orthorhombic Hg2CoHf3Y3 [Amm2, No. 38], [010] axis strained uniaxially by -0.8% by PBEsol => maximum first-shell Co–neighbour separation r_max 2.946 Å, average transverse strain 0.282 %
orthorhombic TaHfSi2 [Cmmm, No. 65] by PBEsol => theoretical band-gap energy 0.0 eV
orthorhombic ordered Mg1.5Cd0.5NI [Cmm2, No. 35] by HSE06@PBE (remark: doubtful: the step to a band edge, which was taken from another method's bands, may not hold here) => theoretical smallest direct gap 1.794 eV
monoclinic Cd2Sb2O7 (cadmium pyroantimonate) [C2/m, No. 12] by PBEsol => heat of formation -1.0 eV per atom
Sb2S3 (diantimony trisulfide), nanosheet, uniaxially strained by +2.4% along a shortest lattice vector by PBEsol => average nearest-neighbor distance ⟨dNN⟩ 2.688 Å, thickness excluding van der Waals radii 6.412 Å, minimum distance from S to its nearest neighbors 2.641 Å, maximum first-shell S–neighbour separation r_max 2.875 Å, transverse in-plane strain ε_trans -0.707 %
tetragonal RuLaKO4 [I4mm, No. 107], +3% isotropic strain within the (001) plane by PBEsol => lattice parameter a 3.970 Å, unit-cell parameter c 12.28 Å, ρ 5.888 g/cm3, average nearest-neighbor distance ⟨dNN⟩ 2.098 Å, minimum distance from K to its nearest neighbors 2.435 Å, maximum first-shell K–neighbour separation r_max 2.826 Å
cubic Ni6PtMn [Fm-3m, No. 225] by PET-OMat-S (machine-learned potential) (remark: without LO-TO splitting) => maximum zone-center phonon frequency (no LO-TO splitting) 282 cm-1
monoclinic YScO3 [Cm, No. 8] by r2SCAN+D3(BJ) => theoretical smallest direct gap 4.387 eV
orthorhombic In3P2As [Imm2, No. 44] by PET-OMAD-S+D3(BJ) (machine-learned potential) => lowest zone-center optical phonon frequency (negative if imaginary) 55.05 cm-1
β-YPS [C2/m, No. 12], [001] axis strained by +3%, remaining dimensions unchanged by HSE06@PBE => theoretical smallest direct gap 6.620 eV
rhombohedral Al2BiLaO6 [R32, No. 155] by LDA => theoretical band-gap energy 2.6 eV
monoclinic CoIr2PtSi4 [Pm, No. 6] by PBEsol => ρ 11.38 g/cm3, average nearest-neighbor distance ⟨dNN⟩ 2.354 Å, lattice parameter a 5.375 Å, lattice parameter b 3.350 Å, unit-cell parameter c 6.083 Å, lattice parameter β (conventional cell) 90.08 degrees